DFT results

| Compound | System | Method | Result |
|---|---|---|---|
| 4H-carborundum | H interstitial neighboring a vanadium substitutional on Si, 4H polytype, charge +1, spin 1/2, on the quasi-cubic site of Si, about C1 symmetry, nucleus: C with 3 Si at 1.87 to 1.88 Å and 1 V at 1.92 Å, 1.92 Å from the atom with the most spin | HSE06 | ¹³C Fermi contact term a -14.5 MHz; axial component b of the carbon-13 hyperfine tensor (A∥ = a + 2b) 2.27 MHz; ∫(ρ↑ − ρ↓) dV over the atom's Voronoi cell -0.010 electrons; s contribution to the site's PAW-sphere spin magnetisation -0.002 electrons; p-projected spin magnetization within the atom's PAW sphere -0.013 electrons |
| diamond (carbon) | O-Be pair (OC–BeC), charge -1, spin 1/2, about Cs symmetry, nucleus: C with 4 C at 1.54 to 1.55 Å, 2.52 Å from the atom with the most spin, mean of 2 alike | PBEsol on HSE06 geometries | ¹³C Fermi contact term a 11.3 MHz; axial component b of the carbon-13 hyperfine tensor (A∥ = a + 2b) 1.29 MHz; ∫(ρ↑ − ρ↓) dV over the atom's Voronoi cell 0.010 electrons |